According to DFT-r2SCAN, fluorite-type CrO2 (space group Fm-3m) has a heat of formation of -1.92 eV atom⁻¹. When CrO2 (P42/mnm) is measured, the formation enthalpy is -139.2 kcal/mol (298 K).
At the HSE06+D3(BJ) level, SnMoS2Se2 (space group P-6m2, No. 187) shows a heat of formation of -0.39 eV atom⁻¹.
According to optB88-vdW, HfAuSn (space group F-43m) has a heat of formation of -0.23 eV atom⁻¹.
At the rSCAN level, LaK2RbBr6 (space group R3, No. 146) (remark: doubtful: it includes the strain energy of another functional's geometry) shows a heat of formation of -2.20 eV atom⁻¹.
At the DFT-r2SCAN level, Y2TlCsSe4 (space group P-6m2, No. 187) shows a heat of formation of -1.83 eV atom⁻¹.
According to PET-MAD-S 1.6+D3(BJ) (machine-learned potential), Ca4S3Se (space group Pm-3m) has a heat of formation of -2.52 eV atom⁻¹.
At the DFT-PBEsol level, InCuBaSi2 (space group I-4m2, No. 119) shows a heat of formation of -0.25 eV atom⁻¹.
According to PET-OMAD-S (machine-learned potential), InPd4Au (space group P3m1, No. 156) has a heat of formation of -0.09 eV atom⁻¹.